When a Mn substitutional on Ga adjacent to a Cd substitutional on Ga in wurtzite GaN in P6_3mc, hexagonal (charge +1, spin 1, about Cs symmetry, nucleus: Ga with 4 N at 1.92 to 2.03 Å, 3.2 Å from the atom with the most spin, mean of 2 alike) is calculated with HSE06 hybrid DFT, the quadrupole coupling eQVzz/h of ⁶⁹Ga is 25.8 MHz, the field-gradient asymmetry η is 0.19, the net spin on the atom (in its Voronoi cell) is 0.008 electrons, the net s spin on the atom (in its PAW sphere) is 0.003 electrons and the net p spin on the atom (in its PAW sphere) is 0.006 electrons.
When gaseous Ru(cod) (name: (1,5-cyclooctadiene)ruthenium) is calculated with binary-encounter-Bethe (BEB) theory on G0W0 levels//ωB97X-D3(BJ) (remark: not checked against measurements), the total electron-impact ionization cross section at 8 eV is 0.546 Å², the total electron-impact ionization cross section at 10 eV is 2.28 Å², the total electron-impact ionization cross section at 12 eV is 4.40 Å², the total electron-impact ionization cross section at 15 eV is 8.52 Å², the total electron-impact ionization cross section at 20 eV is 15.3 Å² and the total electron-impact ionization cross section at 30 eV is 24.3 Å².
We ran LAK on r²SCAN geometries on AlAs (F-43m) with Se on 3.12% of the As sites (6.8×10²⁰ cm⁻³) (periodic array of neutral dopants, at the undoped r2SCAN lattice, no spin-orbit coupling) (remark: not checked against measurements) and found that its band velocity relative to the undoped band's (corrected for the array's band folding, at the Fermi surface) is 0.99, its spectral weight kept by the unfolded band (at the Fermi surface) is 93 %, its share of the band on Se (at the Fermi surface) is 3.5 % and its share of the band on the replaced atom before doping (at the Fermi surface) is 1.3 %.
When a 4-atom Mg cluster on Ru(0001), with a full layer of H in fcc hollows (lowest form found, unreacted with the surface) is calculated with r²SCAN+rVV10 (remark: this method missed its lab check), the binding energy per atom against isolated adatoms (positive if bound) is 0.18 eV, the energy to detach one atom as an isolated adatom is -0.01 eV, the energy per atom relative to the bulk metal is 0.01 eV, the binding energy per atom against free atoms (positive if bound) is 1.81 eV and the energy to split into adsorbed clusters of 2 and 2 atoms is 0.35 eV.
We ran r²SCAN+rVV10 on a surface Zr atom (bonded to 6 O, and to N of the adsorbate; 1.5 Å below the adsorbate-free surface's top heavy atom; one of 2 alike) beside intact adsorbed HfCp(NMe2)3 on hydroxylated (-111) face of monoclinic-phase ZrO2 bearing 4.5 bridging OH groups per square nanometer (at a coverage of 0.75/nm²) (remark: partly dissociated, with a bond stretched by over 18%; at best metastable, as a reacted form is lower; a bond of the surface opens) and found that its shortest bond length Zr-O is 2.08 Å, its longest bond length Zr-O is 2.29 Å and its bond length Zr-N (to the adsorbate) is 2.54 Å.
When Pca2₁ HfO2 with 6.25% Er on cation sites, compensated by vacancies on 1.56% of O sites ((111) film with εxx = εyy = -2% in the film plane, one Hf30Er2O63 SQS supercell, all polar units switched together via the tetragonal phase) is calculated with DFT (PBEsol) (remark: not checked against measurements), the switching barrier is 51.5 meV per formula unit, the energy of the reversed state relative to the start, with the dopants left in place is 16.4 meV per formula unit and the spontaneous polarization (half the charge switched along c) is 52.8 μC/cm².
When an O atom (bonded to 1 Ga and 3 Zn at 1.84 to 2.09 Å) (the higher in coupling of 2 such) in a-GaZnO (Ga:Zn = 1:2) (melt-quench model no. 3, without defects) is calculated with r2SCAN meta-GGA (remark: such values missed their lab check; a learned potential made the glass), the quadrupole coupling C_Q of ¹⁷O is 3.08 MHz and the field-gradient asymmetry η is 0.62.
When a Cd substitutional on Ti in antiferrodistortive SrTiO3 (charge -2, atom: O with 1 Ti at 1.81 Å, 1 Cd at 2.16 Å and 4 Sr at 2.51 to 3.11 Å, 2.2 Å from the defect) is calculated with r²SCAN ΔSCF (remark: such values missed their lab check), the core-level O 1s binding-energy shift (relative to the same site in the perfect crystal) is -0.15 eV, the core-level O 1s binding-energy shift (relative to the mean over O's sites in the perfect crystal) is -0.15 eV, the initial-state part of the O 1s shift (relative to the same site in the perfect crystal) is -0.18 eV and the final-state (screening) part of the O 1s shift (relative to the same site in the perfect crystal) is 0.03 eV.
We ran r2SCAN meta-GGA on an Au substitutional on N in Ta4N5 in I4/m, tetragonal (most stable of the symmetry-inequivalent sites) and found that its Bader charge of Au is -0.54 e, its magnetic moment of Au is 0 μB, its relaxation volume is 9.4 Å³, its shortest Au-N distance is 2.44 Å and its shortest Au-Ta distance is 2.61 Å.
When O on As's site next to a vacancy of As in zinc-blende GaAs in F-43m (net spin 1 μB at charge -1 and 0 μB at charge -2, in a metastable form at charge -1) is calculated with HSE06 hybrid DFT (remark: one charge is never the lowest (negative U); the same atoms are lower as another defect; such energies were too low in their lab check), the vertical photoionization energy (electron release from charge -2) is 0.65 eV and the vertical emission energy if radiative (hole capture at charge -2) is 0.70 eV.
We ran HSE06 hybrid DFT on interstitial hydrogen close to the interface between Si3N4 and GaN(1-100) (in GaN, 0.0 Å from interface 2, +1 charge state attached to 1 N, -1 charge state attached to 1 Si) (remark: one site in one model; the defect moves or rebonds away from this site; the H stays a proton, with its electrons on the stack's own atoms; this method missed its lab check) and found that its isotropic Ga-69 hyperfine coupling of the atom with the most spin (charge state 0) is 3166.6 MHz.
When F_O in amorphous In-Ga-Zn-O (In:Ga:Zn = 4:1:1) (at the position of a host O atom formerly bound to In (2.08 Å), In (2.12 Å) and In (2.13 Å)) is calculated with HSE06 (relaxed in HSE06) (remark: a learned potential made the glass; not checked against measurements; one site in one model; includes a lasting rearrangement of the glass), the Fermi level, counted upwards from the conduction band minimum, at which the ion takes two electrons and parts into a neutral O vacancy and a distant ion (charge +1) is 0.77 eV.
We ran HSE06 hybrid DFT on O_i near the m-HfO2(001)/a-SiO2 interface (0.3 Å into the monoclinic HfO2 from interface 2, bonded to 2 O at charge +2, bonded to 2 Hf + 1 Si at charge -2) (remark: one site in one model) and found that its net spin moment (charge state -2) is 0.00 μB, its length of the O atom's shortest bond, to Si (charge state -2) is 1.825 Å and its intrinsic atomic orbital (IAO) charge of the O atom (charge state -2) is -0.81 e.
When the band of the wag of NH2 bonded to Al (mixed with the bend of NH bonded to Al and Mo; the lower in wavenumber of 2 such; one mode per cell) at the reacting site after the step N-H* + MoO2Cl2 → N-MoO2Cl* + HCl on AlN(10-10) fully covered with Al–NH2 and N–H groups (one adsorbate per top-layer Al or N) (A_cell = 0.9 nm²) is calculated with rev-vdW-DF2 (remark: not checked against measurements; the product may have lower forms; less sure, as it couples to atoms that were held), the infrared intensity (per cell, field normal to the surface) is 0.0 km/mol.
We ran DFT (PBEsol) on randomly placed Rh atoms on Co sites in CoSi2 in Fm-3m, cubic (9% of Co sites, equivalent to 2.9 per 100 total lattice sites) and found that its density is 5.18 g/cm³ and its volume change from the perfect crystal with as many sites (uncertain by 0.5 points or more) is 1.6 %.
We ran HSE06 ΔSCF on r²SCAN geometries on a Si substitutional on Ga adjacent to an In substitutional on Ga in beta-Ga2O3 in C2/m, monoclinic (charge +1, on the Ga site with 6 O at 1.94 to 2.07 Å and the Ga site with 4 O at 1.84 to 1.87 Å, atom: Si with 4 O at 1.64 to 1.66 Å, part of the defect) (remark: such values missed their lab check; the frozen core may make Si's shifts 10 to 20% too large) and found that its core-level Si 2p binding-energy shift (relative to Si on Ga's site at charge +1) is 0.00 eV.
We ran rev-vdW-DF2 on H2O(ads) → OH(ads) + H(ads) on Ir(211) at a CH2CHCH2 precoverage of 1.8 nm⁻² (lateral cell area: 1.09 nm²) (remark: not checked against measurements) and found that its reaction energy (each species adsorbed separately) is -0.74 eV.
We ran LAK ΔSCF on r²SCAN geometries on an O atom (neighbours Zn at 1.93 Å (which has 4 O), Zn at 1.98 Å (4 O), Zn at 2.03 Å (4 O), In at 2.25 Å (5 O)) in a-InZnO (In:Zn = 1:3) (melt-quench model no. 7, without defects) (remark: not checked against measurements; a learned potential made the glass) and found that its core-level O 1s binding-energy shift (relative to its element's mean in the defect-free film) is 0.46 eV.
We ran r²SCAN molecular dynamics on the recoil ejection of AlCl from the surface of Cl-modified Al(100) (6.3 Cl nm⁻² added to the bare surface) (kick along the outward normal to the group fragment of 1 Al and 1 Cl as a whole with ligands that it shared with its neighbours, which has 7 Al-Al and 1 Cl-Al bonds to the surface and whose Al lies 5.03 Å below the highest atom, 1.27 nm² cell at 0 K, one trajectory after a recoil of 4.885 eV) and found that its rise of the fragment of 1 Al and 1 Cl (at 14.59 fs) is 0.56 Å, its rise of the fragment of 1 Al and 1 Cl (at 26.99 fs) is 1.00 Å, its rise of the fragment of 1 Al and 1 Cl (at 43.02 fs) is 1.52 Å, its rise of the fragment of 1 Al and 1 Cl (at 63.32 fs) is 2.06 Å, its rise of the fragment of 1 Al and 1 Cl (at 86.59 fs) is 2.57 Å and its rise of the fragment of 1 Al and 1 Cl (at 109.96 fs) is 3.01 Å.
When interphase-boundary diffusion of Ru along coincidence-matched Rh(111)/β-Si3N4(0001) (domain-matched at 25:3 surface unit cells, 30° twist, Si3N4 carrying strains of 2% and 2%) is calculated with r2SCAN meta-GGA (remark: this method missed its lab check; an idealized interface; not relaxed in its magnetic state), the activation energy in the easiest direction minus the bulk's is -0.77 eV and the activation energy in the easiest direction minus the bulk's, plus the segregation energy is -0.84 eV.
We ran r2SCAN meta-GGA on the C vacancy at the C core of the basal 90° Shockley partial in SiC in P63mc (4H polytype, Burgers vector 1/3⟨1-100⟩, line along ⟨11-20⟩, glide plane (0001), core structure: glide set, with the single-period reconstruction, one defect per 12.3 Å of line) and found that its distance of its best site from the core's centre (charge 0) is 0.8 Å and its excess Voronoi volume of its best site in the clean core (charge 0) is -7.6 %.
We ran transition-state theory on PBEsol with r²SCAN+rVV10's prefactor on Sn/Cu(110) (single adatom) (remark: the same calculation in r2SCAN+rVV10 missed its lab check on barriers) and found that its rate per path of hopping in the second easiest direction (25 °C) is 6.7e-10 s⁻¹, its rate per path of hopping in the second easiest direction (100 °C) is 1.4e-05 s⁻¹, its rate per path of hopping in the second easiest direction (250 °C) is 1.2 s⁻¹ and its rate per path of hopping in the second easiest direction (400 °C) is 670 s⁻¹.
We ran DFT (PBEsol) on perovskite BaTiO3 with 2 Er for Ti and 1 O vacancy in 8 formula units (lowest arrangement found, stress-free, space group P1, pseudocubic axes a ≤ b ≤ c) (remark: not checked against measurements; includes local shifts around the defects) and found that its mean polar displacement of Ti along a is 0.118 Å, its mean polar displacement of Ti along b is 0.118 Å, its mean polar displacement of Ti along c is 0.056 Å and its ionic polarization from formal charges is 17.8 μC/cm².
We ran HSE06 hybrid DFT on an O vacancy near the interface of SiO2 on Si-strained Si0.75Ge0.25(110) (2-coordinated site (all Si) in amorphous SiO2, 3.4 Å away from interface 2) (remark: one site in one model; one charge is only metastable; its rebonding leaves an atom further out short of a bond; this method missed its lab check) and found that its transition level above valence band of Si0.75Ge0.25 (+2/0) is -0.43 eV, its transition level below conduction band of Si0.75Ge0.25 (+2/0) is 1.32 eV, its transition level above valence band of amorphous SiO2 (+2/0) is 3.44 eV and its transition level below conduction band of amorphous SiO2 (+2/0) is 4.04 eV.
When diffusion of Au along the coincidence interface between Rh(111) and Ti-terminated TiN(111) (domain-matched at 16:13 surface unit cells, 13.9° twist, TiN carrying strains of -0.4% and -0.4%) is calculated with DFT (PBEsol) (remark: the same calculation in r2SCAN missed its lab check; an idealized interface; metastable, as the host can rebuild around the defect), the segregation energy from its most stable site in bulk Rh (negative if bound) is -0.28 eV.
We ran HSE06 hybrid DFT on a Mn substitutional on Si in sinoite (Si2N2O) (charge -2, spin 5/2, about C1 symmetry, nucleus: N with 2 Si at 1.64 Å and 1 Mn at 2.02 Å, 2.02 Å from the atom with the most spin) and found that its net p spin on the atom (in its PAW sphere) is 0.016 electrons.
When the reaction O-ZnMe* + H2O → O-Zn(OH)* + CH4 (co-reactant's ligand exchange; following O-H* + ZnMe2 → O-ZnMe* + CH4; the grafted Zn is bonded to two O of the surface) on amorphous InGaZnO4 with a surface OH density of 6.9 nm⁻² (lateral cell size 1.16 nm²) is calculated with transition-state theory on HSE06-D3(BJ)//r²SCAN+rVV10 (remark: r2SCAN+rVV10 missed its lab check on barriers; a lower path may exist; one patch of a glass that a learned potential made; the barrier may be largely the molecule's release from another site), the log10 of the rate constant of crossing the barrier in s⁻¹ (from the adsorbed state, 400 °C) is 1.8.
We ran transition-state theory on ωB97M-V//r²SCAN+rVV10 with a CCSD(T) cluster correction on the reaction Ge-H* + SiH2Cl2 → Ge-SiH2Cl* + HCl (ligand exchange on a hydrogen-ended surface) on H-saturated Ge(100)-(2×1) dimer surface, one H per dimer atom (lateral cell area of 1.28 nm²) (remark: not checked against measurements) and found that its log10 of the rate constant of crossing the barrier in s⁻¹ (from the adsorbed state, 300 °C) is -3.9 and its log10 of the rate constant of crossing the barrier in s⁻¹ (from the adsorbed state, 400 °C) is -1.4.
When a single Mo adatom on monolayer h-BN under 1.5% of biaxial tension is calculated with DFT (PBEsol) (remark: the same calculation in r2SCAN+rVV10 missed its lab check on metal adatoms; the program warned about an electronic state), the adsorption energy from the free atom (negative if bound) is -0.177 eV.
We ran ωB97M-V/SMD//B3LYP-D4 with no outer waters on the reaction of the [Sc(C2O4)(H2O)5]⁺ cation with the C2O4²⁻ dianion in water to produce [Sc(C2O4)2(H2O)3]⁻ plus 2 H2O (ligand, in any protonation state: oxalate) (remark: this method missed its lab check; the method's mean absolute error on like measurements is 9.3 log units) and found that its log10 of the binding constant at 25 °C is 16.6 and its standard Gibbs energy of reaction at 25 °C is -94.8 kJ/mol.
We ran r²SCAN molecular dynamics on one impact of a neutral 25 eV Ar atom on initially bare monoclinic HfO2(-111), after adding 10.7 HF per nm² (incidence along the surface normal, lateral distance 1.26 Å to the H atom 0.3 Å below the top and 1.79 Å to the F atom 0.2 Å below the top, slab temperature 0 K, at peak projectile force) (remark: one trajectory, not a mean) and found that its force on the projectile is 19.2 eV/Å, its distance from the projectile to the nearest F atom is 1.69 Å and its depth of the projectile (below the host's highest atom, negative above it) is 0.88 Å.
When cleavage on the (100) plane of TiSi in Pnma, orthorhombic (FeB-type, b < c < a, cut at an interlayer spacing of 0.96 Å, symmetric Ti termination) is calculated with r2SCAN meta-GGA (remark: r2SCAN probably overstates the clean faces' magnetism), the largest atomic magnetic moment (at a rigid opening of 1.9 Å) is 0.61 μB, the largest atomic magnetic moment (at a rigid opening of 2.6 Å) is 0.77 μB, the largest atomic magnetic moment (at a rigid opening of 3.6 Å) is 0.84 μB and the largest atomic magnetic moment (rigidly separated, far apart) is 0.82 μB.